First-principles data

Calculations on Ga3Al2SiSb4 [C2] with r²SCAN, quasi-harmonic to first order yield an average linear CTE at room temperature (r2SCAN) of 5.9 ppm/°C, an average linear thermal expansion coefficient from 300 to 1000 K calculated with r2SCAN of 6.6 ppm/°C, an average Grüneisen parameter at room temperature (r2SCAN) of 0.70 and an αV BT (300 K, r²SCAN) of 0.99 MPa/K.
Calculations on Ho2CrO6 [P21/m] with r²SCAN, quasi-harmonic to first order yield an average linear CTE at room temperature (r2SCAN) of 6.9 ppm/°C, an average linear thermal expansion coefficient from 300 to 1000 K calculated with r2SCAN of 8.0 ppm/°C, an average Grüneisen parameter at room temperature (r2SCAN) of 0.60 and an αV BT (300 K, r²SCAN) of 1.41 MPa/K.
With r²SCAN, quasi-harmonic to first order, we obtain for Dy2Pt4Ga3 [Cmce] an average linear CTE at room temperature (r2SCAN) of 12.0 ppm/°C, an average linear thermal expansion coefficient from 300 to 1000 K calculated with r2SCAN of 12.3 ppm/°C, an average Grüneisen parameter at room temperature (r2SCAN) of 2.31 and an αV BT (300 K, r²SCAN) of 5.28 MPa/K.
Calculations on LaEu3Pd4 [Im-3m] with r²SCAN, quasi-harmonic to first order yield an average linear CTE at room temperature (r2SCAN) of 16.7 ppm/°C, an average linear thermal expansion coefficient from 300 to 1000 K calculated with r2SCAN of 17.0 ppm/°C, an average Grüneisen parameter at room temperature (r2SCAN) of 1.82 and an αV BT (300 K, r²SCAN) of 3.22 MPa/K.
Calculations on GdF3 (gadolinium fluoride) [P6_3/m] with r²SCAN, quasi-harmonic to first order yield an average linear CTE at room temperature (r2SCAN) of 12.8 ppm/°C, an average linear thermal expansion coefficient from 300 to 1000 K calculated with r2SCAN of 14.0 ppm/°C, an average Grüneisen parameter at room temperature (r2SCAN) of 1.00 and an αV BT (300 K, r²SCAN) of 2.53 MPa/K.
Measurements on Ta2C (P-3m1) find a linear thermal expansion coefficient of 7.8 10⁻⁶/K. Calculations on alpha-tantalum hemicarbide [P-3m1] with r²SCAN, quasi-harmonic to first order yield an average linear CTE at room temperature (r2SCAN) of 4.4 ppm/°C, an average linear thermal expansion coefficient from 300 to 1000 K calculated with r2SCAN of 5.1 ppm/°C and an average Grüneisen parameter at room temperature (r2SCAN) of 1.48.
Calculations on KB6 (potassium hexaboride) [Pm-3m] with r²SCAN, quasi-harmonic to first order yield an average linear CTE at room temperature (r2SCAN) of 4.9 ppm/°C, an average linear thermal expansion coefficient from 300 to 1000 K calculated with r2SCAN of 7.2 ppm/°C and an average Grüneisen parameter at room temperature (r2SCAN) of 0.86.
Calculations on Na2CdSiSe4 [I-42m] with r²SCAN+rVV10, quasi-harmonic to first order yield an average linear CTE at room temperature (r2SCAN) of 27.1 ppm/°C and an average Grüneisen parameter at room temperature (r2SCAN) of 1.52.
Measurements on Li2B4O7 (I41cd) find a linear thermal expansion coefficient of 11.1 10⁻⁶/K (single crystal, along a). With r²SCAN, quasi-harmonic to first order, we obtain for Li2B4O7 (lithium tetraborate) [I4_1cd] an average linear CTE at room temperature (r2SCAN) of -1.4 ppm/°C, an average linear thermal expansion coefficient from 300 to 1000 K calculated with r2SCAN of 0.2 ppm/°C, an average Grüneisen parameter at room temperature (r2SCAN) of -0.070 and an αV BT (300 K, r²SCAN) of -0.16 MPa/K.
Calculations on ThSe2 [Fm-3m] with r²SCAN, quasi-harmonic to first order yield an average linear CTE at room temperature (r2SCAN) of 10.4 ppm/°C, an average linear thermal expansion coefficient from 300 to 1000 K calculated with r2SCAN of 10.6 ppm/°C and an average Grüneisen parameter at room temperature (r2SCAN) of 1.73.
Calculations on PrNi4Sn2 [I4/mcm] with r²SCAN, quasi-harmonic to first order yield an average linear CTE at room temperature (r2SCAN) of 12.5 ppm/°C, an average linear thermal expansion coefficient from 300 to 1000 K calculated with r2SCAN of 13.1 ppm/°C, an average Grüneisen parameter at room temperature (r2SCAN) of 1.98 and an αV BT (300 K, r²SCAN) of 4.78 MPa/K.
Calculations on PrNi2As2 [I4/mmm] with r²SCAN, quasi-harmonic to first order yield an average linear CTE at room temperature (r2SCAN) of 14.1 ppm/°C, an average linear thermal expansion coefficient from 300 to 1000 K calculated with r2SCAN of 14.7 ppm/°C, an average Grüneisen parameter at room temperature (r2SCAN) of 2.15 and an αV BT (300 K, r²SCAN) of 5.09 MPa/K.